DFT results

When the alpha-elemental gallium (010) surface (11.6 Å thick) is calculated with CHGNet 0.3.0 (machine-learned potential), the surface energy is 0.21 J/m2. In the lab, Ga (Cmce) shows a mean surface energy of 0.77 J/m² (293 K). We ran r²SCAN on the In2PAs (001) surface [P2_13] (11.1 Å thick) and found that its ionization energy is 5.16 eV. We ran PET-OMat-S (machine-learned potential) on W3Mo2 [C2/m] and found that its formation energy is -0.01 eV/atom. We ran PET-OMat-S+D3(BJ) (machine-learned potential) on Va_Se^{0} in BiCuSeO [P4/nmm] (supercell size: 32 atoms, reference: pure elements) and found that its formation energy is 2.64 eV. When In2SbP [P3m1] is calculated with r2SCAN+rVV10, the elastic constant C44 is 20.57 GPa, the Poisson's ratio (Hill average) is 0.302, the longitudinal speed of sound in a polycrystal is 4.071 km/s, the transverse speed of sound in a polycrystal is 2.167 km/s and the elastic Debye temperature is 232.3 K. When KRb3Ni2O4 [Amm2] is calculated with HSE, the net magnetic moment is 0.40 μB/atom. When the In5P3Sb2 (100) surface [Imm2] (4.3 Å thick) is calculated with r²SCAN, the electron affinity is 3.58 eV. When Pt2NiTe3 [C2/m] is calculated with GGA-PBEsol, the volume is 21.5 Å³/atom. When W3MoSe4Te2S2 [Pm] is calculated with LDA+SOC (remark: doubtful: it includes the strain energy of another functional's geometry), the formation energy is -0.57 eV/atom. When Sn3Si8Ge [P31m] is calculated with MACE-MPA-0 (machine-learned potential), the bulk modulus is 69 GPa. We ran GGA-PBEsol on TiSi [Cmmm] and found that its volume is 14.2 Å³/atom. When In2GaAlO6 [R3] is calculated with GW (G0W0 from PBE), the calculated band gap is 4.08 eV. When Va_O^{0} (site 3 of 5) in Si5P6O25 [R-3] (supercell size: 36 atoms, reference: pure elements) is calculated with RPBE, the formation energy is 4.39 eV. We ran GGA-PBE on the IrPtO4 (010) surface [Cmmm] (6.5 Å thick) and found that its density of states within about 0.2 eV of the Fermi level is 0.676 states/eV per atom. When the Nb2Mo3 (110) surface [I4/mmm] (4.5 Å thick) is calculated with rev-vdW-DF2 (remark: doubtful: it includes the strain energy of another functional's geometry), the surface energy is 2.87 J/m2. When GaInS3 [R-3] is calculated with GGA-PBEsol, the volume is 19.9 Å³/atom. When the TaNb3N4 (100) surface [Imm2] (5.9 Å thick) is calculated with r²SCAN, the density of states within about 0.2 eV of the Fermi level is 0.565 states/eV per atom. When the InGa2As3 (100) surface [Imm2] (6.1 Å thick) is calculated with HSE06@PBE, the calculated band gap is 0.80 eV. When Sn3S2Se4 [Cm] is calculated with GGA-PBEsol (remark: doubtful: it includes the strain energy of another functional's geometry), the formation energy is -0.38 eV/atom. When the (010) surface of HfTiO4 [P21212] (10.2 Å film) is calculated with revPBE (remark: doubtful: it includes the strain energy of another functional's geometry), the surface energy is 0.95 J/m2. We ran GGA-PBE on the CoCuSi2 (100) surface [Pmn2_1] (6.8 Å thick) and found that its calculated band gap is 0.00 eV. When S substituting for I (site 1 of 2) in 4H-CdI2 [P63mc] (1 in 16) is calculated with r2SCAN+D4 (remark: doubtful: it includes the strain energy of another functional's geometry), the substitution energy is 1.99 eV. When the (100) surface of In3P2As [Imm2] (4.2 Å film) is calculated with GGA-PBE, the electron affinity is 3.34 eV. We ran r²SCAN on the Ta5NbN6 (10-10) surface [P-62m] (13.5 Å thick) and found that its surface energy is 3.33 J/m2. We ran GGA-PBE on the (110) surface of LiCaMg2 [P4/mmm] (5.1 Å film) and found that its surface energy is 0.52 J/m2. We ran GGA-PBEsol on Pt_Fe (site 2 of 3) in Fe5Co2Ni3 [P2/m] (20% Pt doping) and found that its density of states within about 0.4 eV of the Fermi level is 0.986 states/eV per atom, its spin polarisation near the Fermi level is -39.48 %, its net spin moment of the cell is 15.76 μB and its largest spin moment on one atom is 2.711 μB. We ran PET-OMat-S (machine-learned potential) on the GeSi5 (100) surface [I-4m2] (H-capped slab of thickness 7.7 Å) and found that its surface energy relative to the bulk and H2 molecules is 0.111 J/m². When Ti4CdAlC2 [P-6m2] is calculated with PET-OMat-S (machine-learned potential) (remark: without LO-TO splitting), the highest zone-center phonon frequency is 644 cm-1. When Va_O^{0} (site 2 of 2) in byströmite (magnesium antimonate) (supercell size: 36 atoms, reference: pure elements) is calculated with revTPSS (remark: doubtful: it includes the strain energy of another functional's geometry), the formation energy is 3.79 eV. When SnGeSi2O8 [C2] is calculated with r²SCAN, the mean electron effective mass is 0.60 m_e. When the (10-10) face of chromic fluoride (CrF3) [R-3c] (5.7 Å thick) is calculated with r²SCAN, the electron affinity is 5.72 eV. When H_i^{0} in digallium pentatelluride (Ga2Te5) [I4/m] (28-site supercell, μ_Te at the Te-rich limit) is calculated with PBEsol+D3 (remark: doubtful: it includes the strain energy of another functional's geometry), the formation energy is 0.90 eV.